First-principles data

HSE06 predicts that V_O–F complex near the a-SiO2/a-InGaZnO4 interface (distance from interface 2 into the amorphous InGaZnO4: 1.2 Å) (remark: one site in one model) has a M_tot (spin) for charge state +1 of 0.00 μ_B, a nearest-neighbor distance of the F atom, to In, charge state +1 of 2.18 Å and an IAO charge of the F atom, charge state +1 of -0.53 e.
HSE06 on r²SCAN+rVV10 geometries gives polar orthorhombic (Pca21) HfO2 ((111) film at -1% biaxial strain, lowest unconstrained path found for polarization reversal in 32 formula units) (remark: not checked against measurements) an energy barrier to polarisation reversal, ΔE_b of 40.9 meV per formula unit.